beta-SiC, +1.2% shear strain between [001] and [110] / Tersoff (force field) / energy relative to the unstrained structure: 1.116 meV per atom / shear stress component: 2.876 GPa
Nb2CN [#74], -0.5% uniaxial strain along [100] / PET-OMat-S (machine-learned potential) / energy relative to the unstrained structure: 0.460 meV per atom / axial stress under uniaxial loading (tensile positive): -2.682 GPa
Li2Co3NbO8 [#166], -1% uniaxial strain along [1-100] / PET-MAD-S 1.6+D3(BJ) (machine-learned potential) / energy relative to the unstrained structure: 0.566 meV per atom / axial stress under uniaxial loading (tensile positive): -1.940 GPa
Bi2RuFeO6 [#146], +3% biaxial strain in the (0001) plane / PBE (remark: doubtful: it includes the strain energy of another functional's geometry) / energy relative to the unstrained structure: 6.968 meV per atom
VNbO4 [Cmmm], +1% biaxial strain in the (001) plane, other dimensions held / PET-OMat-S (machine-learned potential) / energy relative to the unstrained structure: 2.760 meV per atom / average in-plane stress (tensile positive): 3.708 GPa
HfO2 [#164], +5.4% shear strain between [11-20] and [0001] / PET-OMat-S+D3(BJ) (machine-learned potential) / energy relative to the unstrained structure: 0.988 meV per atom / shear stress component: 0.417 GPa
As2Se3, nanosheet, +0.8% biaxial strain in its plane / PBE+D3 / energy relative to the unstrained structure: 0.301 meV per atom / mean in-plane stress (σ_xx + σ_yy)/2 (negative in compression): 0.229 N/m
CuBr-IV, +2.25% biaxial strain in the (001) plane, other dimensions held / PET-OMat-S+D3(BJ) (machine-learned potential) / energy relative to the unstrained structure: 4.962 meV per atom / average in-plane stress (tensile positive): 1.603 GPa
Al2O3 [#148], -4.5% biaxial strain in the (0001) plane / PBEsol / energy relative to the unstrained structure: 66.57 meV per atom / average in-plane stress (tensile positive): -28.10 GPa
BaPbTi2O6 [#107], +1% biaxial strain in the (110) plane / SevenNet-0 (machine-learned potential) / energy relative to the unstrained structure: 0.829 meV per atom / average in-plane stress (tensile positive): 0.911 GPa
Ba8As4OH2 [#139], +0.5% uniaxial strain along [001] / PBEsol / energy relative to the unstrained structure: 0.172 meV per atom / axial stress under uniaxial loading (tensile positive): 0.371 GPa
Ge9SnSi2 [#8], +4.5% uniaxial strain along [010] / GFN1-xTB (tight binding) / energy relative to the unstrained structure: 12.33 meV per atom / axial stress under uniaxial loading (tensile positive): 3.357 GPa
HfSiC2 [#156], +3% biaxial strain in the (0001) plane / PET-MAD-S 1.6 (machine-learned potential) / energy relative to the unstrained structure: 25.79 meV per atom / average in-plane stress (tensile positive): 9.820 GPa
Ti2Mo2CN [#119], +2.4% biaxial strain in the (100) plane / PET-OMAD-S (machine-learned potential) / energy relative to the unstrained structure: 15.14 meV per atom / average in-plane stress (tensile positive): 8.148 GPa
CLYC (Cs2LiYCl6), +1% biaxial strain in the (110) plane / PBE / energy relative to the unstrained structure: 0.563 meV per atom / average in-plane stress (tensile positive): 0.356 GPa
Al3P2As [Imm2], +2% uniaxial strain along [001] / PET-OMAD-S (machine-learned potential) / energy relative to the unstrained structure: 1.929 meV per atom / axial stress under uniaxial loading (tensile positive): 1.503 GPa